Simulation summary

MoCoGa (space group I4mm, #107) by r2SCAN+SOC → magnetocrystalline anisotropy energy per unit volume 0.059 MJ/m³, magnetic anisotropy ΔE 0.014 meV per magnetic atom
MgCu2 (space group Fd-3m) by r2SCAN+D4 → shear modulus (isotropic average) 42.6 GPa, isotropic modulus of elasticity E 113 GPa, aggregate Poisson's ratio 0.325, C11 152 GPa, C12 85.3 GPa, C13 85.3 GPa; vs measured: shear modulus = 36 GPa (Voigt average from measured stiffnesses), C11 = 125 GPa, C12 = 71.7 GPa
Y₂Mo₃O₁₂ (space group Pba2, #32), O self-interstitial, in the growth that favours it most by r2SCAN with HSE06 band edges → ΔEf(q = +2) with the Fermi energy at the VBM 0.33 eV, ΔEf(q = +1) with the Fermi energy at the VBM 0.84 eV
AgPd₂F₁₁ (space group Ibam, #72) by r2SCAN+rVV10 shifted to the HSE06 gap → absorption coefficient at 589 nm from direct transitions 2.9 per μm
C₄H₄CdN₁₀ (space group Pbcn, #60), at 300 K by r2SCAN+rVV10 → percent 4-phonon contribution to τ⁻¹ of heat-carrying phonons 7, percentage contribution of tunneling to thermal conductivity 17
Hf3Mn2Ir (space group P4/mmm) by r2SCAN meta-GGA → bulk modulus divided by modulus of rigidity 3.12
Sr₃In₂As₄ (space group Pnnm, #58) by r2SCAN+rVV10 and r2SCAN → polaron mass for holes 0.45 m₀
K2B12H12 (space group Fm-3), at 600 K by r2SCAN meta-GGA → percent 4-phonon contribution to τ⁻¹ of heat-carrying phonons 38, percentage contribution of tunneling to thermal conductivity 51
Nb₆FeAs₂ (space group P-62m, #189) by r2SCAN+SOC → magnetocrystalline anisotropy energy per unit volume 0.17 MJ/m³, magnetic anisotropy ΔE 0.16 meV per magnetic atom
tetragonal LiBO₂, B vacancy by HSE06 hybrid DFT → (−/2−) level relative to the valence band maximum 2.92 eV, (−/2−) level's depth below the conduction band minimum 6.29 eV
Pt₂AgAu (space group C2/m, #12) by r2SCAN meta-GGA → Vzz at the Pt nucleus -6.41 ×10²¹ V/m², EFG asymmetry parameter η at the Pt site 0.10, Vzz at the Au nucleus 7.22 ×10²¹ V/m², EFG asymmetry parameter η at the Au site 0.51
NaBC₆H₃F₅ (space group P2₁, #4), electrons as charge carriers by r2SCAN+SOC → Seebeck coefficient S at T = 600 K and doping concentration 1e+21 cm⁻³ -25 μV/K
orthorhombic perovskite BaTiO₃, O self-interstitial, in the growth that favours it most by r2SCAN with HSE06 band edges (remark: By its imaginary polar vibration the perfect crystal would distort at 0 K, and these numbers are for the undistorted form) → formation energy ΔEf with the Fermi level at the center of the bandgap 2.83 eV
P4mm BaTiO₃ (100) on I4₁/amd BaCu₂O₂ (001) by r2SCAN+rVV10 with HSE06 band edges → valence band offset ΔEv (positive if lower in the substrate) -0.98 eV, conduction band offset ΔEc (positive if lower in the substrate) -0.28 eV
LiCo6Ge6 (space group P6/mmm) by r2SCAN meta-GGA → energy above the hull (EAH) 18 meV/atom, N(EF) 0.36 per eV per atom, bare electronic specific heat coefficient γ 10.9 mJ/(mol K²)
Bi(0001) on NiSi2(111) (fluorite structure) by r2SCAN+rVV10 → work of adhesion (lesser of the work of separation and twice the metal surface energy) 0.48 J/m^2
Immm K₂PtS₂ (011) covered by Fd-3m ZnAl₂O₄ (100) by r2SCAN+rVV10 → interface dipole potential step ΔV 0.84 eV
BaIrIn₃ (space group I4mm, #107) by r2SCAN meta-GGA → modulus of the iridium nuclear quadrupole coupling e²Qq/h 54.4 MHz, highest NQR transition frequency for Ir 27.2 MHz
Co2S3 (space group R-3) by r2SCAN+SOC → magnetocrystalline anisotropy energy per unit volume 0.12 MJ/m³, magnetic anisotropy ΔE 0.12 meV per magnetic atom
SrEuH₂Br₂ (space group P4mm, #99) by r2SCAN+SOC → magnetocrystalline anisotropy energy per unit volume 0.51 MJ/m³, magnetic anisotropy ΔE 0.41 meV per magnetic atom, μ₀H_K 2.0 T, magnetic hardness parameter √(K/(μ₀M_s²)) 1.26, theoretical (BH)_max 81 kJ/m³
CdGa4As4S (space group R3m), holes by r2SCAN+SOC (remark: The undoped crystal's own electrons and holes change the coefficient by 10 μV/K or more up to 10¹⁸ per cm³ at 900 K, and the second set's often at heavier doping and lower temperature too. Those values hang on the gap, and on giving electrons and holes the same relaxation time. r2SCAN usually makes a gap too narrow. HSE06 gives these bands a gap of 1.17 eV) → (PF/τ)_max (300 K) 3.9 ×10¹⁰ W/(m K² s), (PF/τ)_max (600 K) 14 ×10¹⁰ W/(m K² s), (PF/τ)_max (900 K) 27 ×10¹⁰ W/(m K² s)
La₃CuO₂S₃ (space group Pnma, #62), on the r2SCAN structure by G0W0 from HSE06 → calculated electronic band gap 2.32 eV
Y2MgFe (space group P4/mmm) by r2SCAN meta-GGA → ωp 3.32 eV, square root of the mean-square Fermi velocity 3.94 ×10⁵ m/s, figure of merit ρ0λ 20.5 ×10⁻¹⁶ Ω m², minimum plasma energy ħω_p 2.73 eV, ωp,max 3.58 eV, product of resistivity and electron mean free path along the most favourable axis 18.3 ×10⁻¹⁶ Ω m²
Ba2Cu2FeO6 (space group C2/m) by r2SCAN meta-GGA → Curie point Tc 282 K, magnetic transition temperature (MFA) 350 K, ΘCW 350 K, magnon bandwidth W 127 meV, stiffness constant D in the magnon dispersion E = Dq² 596 meV Å², exchange stiffness 3.1 pJ/m